Computed values

Compound, Symmetry, Case, Theory, Remark, Result
VBiMg₂O₆, Cmcm, "Se substituting for O (Se_O) (4-fold site), site fraction 1/24", vdW-DF-cx, doubtful: it includes the strain energy of another functional's geometry, substitution energy E_sub 3.93 eV
Ir₃La₂MgGe₄, C222, "Sb substituting for Ge (Sb_Ge) (site 1 of 3), site fraction 1/12", GAM, -, density of states within about 0.4 eV of the Fermi energy 0.648 states/eV per atom
(001) NiVGe surface, P2₁/m, 13.4 Å thick layer, LDA, -, density of states within about 0.2 eV of the Fermi energy 0.802 states/eV per atom
Al₆GaAg₂, C2/m, -, r2SCAN, -, lattice constant a 9.324 Å; b 8.618 Å; c 4.080 Å
Ca₂Sr₅, C2/m, -, r²SCAN-L, -, density of states within about 0.4 eV of the Fermi energy 1.260 states/eV per atom
(101) CoIrGe₄ surface, P4/mmm, 6.6 Å thick layer, HSE06, -, density of states within about 0.2 eV of the Fermi energy 0.400 states/eV per atom
Rh₃IrCaSr, R3m, -, optB88-vdW, -, density of states within about 0.4 eV of the Fermi energy 1.106 states/eV per atom
W2N3, P63/mmc, "sheet, 1 layer", vdW-DF3-opt2, -, calculated electronic band gap 0.00 eV
CuAl2-type NiTa₂, -, "Ru substituting for Ni (Ru_Ni), site fraction 1/8", r2SCAN, -, lattice constant a 6.192 Å; c 4.898 Å; mean distance between the dopant and its 10 nearest neighbours 2.632 Å; relative change in mean atomic volume 1.244 %
SnSO5, C2/c, -, PBEsol, -, V/N 13.2 Å3/atom
In₄N₂PAs, P1, "O substituting for N (O_N) (site 1 of 2), site fraction 1/8", MACE-MPA-0 (machine-learned potential), -, substitution energy E_sub -2.84 eV
Pd₂Y₃, P4/mbm, -, PBEsol, -, density of states within about 0.4 eV of the Fermi energy 1.012 states/eV per atom
(110) AgLuCs₂F₆ surface, Fm-3m, 6.4 Å thick layer, r2SCAN, -, ionization potential (IP) 6.42 eV
NbGdO₄, C2/c, "Na substituting for Nb (Na_Nb), site fraction 1/4", PBEsol, -, lattice constant a 7.324 Å; b 11.07 Å; c 5.244 Å; mean distance between the dopant and its 4 nearest neighbours 2.330 Å; relative change in mean atomic volume 1.087 %
LuY₃Ca₂O₈, Cm, -, MACE-MPA-0 (machine-learned potential), -, G_VRH 44.70 GPa; VRH Young's modulus 119.3 GPa; maximum zone-centre vibrational frequency of the computational cell 586.6 cm⁻¹; alloy formation enthalpy from the Cmcm parent compounds CaLu₂O₄ and CaY₂O₄ 1.803 meV atom⁻¹; polycrystalline Poisson's ratio ν (Hill average) 0.335; polycrystalline longitudinal sound velocity 5.758 km s⁻¹
(11-20) PdTiGe surface, P-6m2, 6.4 Å thick layer, PBEsol, -, density of states within about 0.2 eV of the Fermi energy 0.860 states/eV per atom